Compound; Space group; Case; observed; Functional; Remark; CBM depth below vacuum [eV]
1T-SnSe2; P-3m1; 2D form, 2 layers; SnSe2 (P-3m1): electron affinity = 5.18 eV (n-type); hybrid DFT (HSE06); -; 5.16
SiO2(010); Pna21; 10.6 Å film; SiO2 (phase not stated): electron affinity = 0.9 eV; HSE06@PBE; -; 3.77
InP(110); -; 10.4 Å film; electron affinity = 4.38 eV (single crystal, (110) face, photoelectric threshold minus gap); HSEsol; -; 4.05
CuGaBr4; P2/m; 2D form, 3 layers; -; DFT (LDA); -; 5.24
rutile TiO2; P42/mnm; (110) surface, 6.5 Å film; TiO2 (rutile, P42/mnm): electron affinity = 4 eV (single crystal, vacuum-reduced n-type, derived using Au work function 4.9 eV, Au Schottky barrier height); DFT (PBEsol); -; 5.15
α-SnO; P4/nmm; 2D form, 1 layer; SnO (P4/nmm): electron affinity = 3.8 eV (printed film about 4 nm thick, UPS); PBE+D3(BJ); -; 2.36
GaN; -; (10-10) slab, about 8 Å thick; -; DFT (PBEsol); -; 4.10
NaLiSe; F-43m; (110) surface, 18.4 Å film; -; DFT (LDA); doubtful: the cells may differ in a second way, such as a distortion that only some of them made, so their differences needn't come from the stated change; 2.25
Ag4WO4; I4/mmm; (001) surface, 9.7 Å film; -; DFT (r2SCAN); -; 3.73
vaesite (NiS2); -; (110) surface plane, 3.9 Å film; -; DFT (PBEsol); -; 5.32
Al2SeS; -; As_Se in a sheet, 1 in 9; -; HSE06@PBE; doubtful; 4.98
chalcopyrite AgAlS2(110); -; 9.9 Å film; -; DFT (PBEsol); -; 4.04
Ga2BAsSb2(100); Imm2; 4.0 Å film; -; PBE+D3(BJ); -; 3.90
tetragonal AgGaS2(110); -; 4.0 Å film; -; revPBE; -; 3.58
In3PAsSb(100); Imm2; 11.1 Å film; -; DFT (r2SCAN); -; 4.18
CaSrO4; I422; (100) surface, 4.9 Å film; -; DFT (PBEsol); -; 1.70
CdHgS2(100); Pca21; 3.6 Å film; -; DFT (LDA); -; 4.33
CaSrF4(11-20); R-3m; 4.0 Å film; -; RPBE+D3; -; 1.24
Mg2Zn4S3Te3(010); Cm; 12.4 Å film; -; DFT (PBEsol); -; 3.69
Mg2SSe(110); P4/mmm; 8.0 Å film; -; DFT (PBEsol); -; 3.23
ScSbSeSTe; -; 2D form; -; RPBE; doubtful; 4.58
zinc-blende GaAs; F-43m; (110) surface, 22.0 Å film; electron affinity = 4.07 eV (single crystal, (110) face, photoelectric threshold minus gap); DFT (PBEsol); -; 4.17
HfO2(001); Pbca; 15.1 Å film; HfO2 (phase not stated): electron affinity = 2.5 eV; HSE06@PBE; -; 3.36
SnGeSeTe; R3m; (11-20) surface, 4.2 Å film; -; revPBE; -; 3.53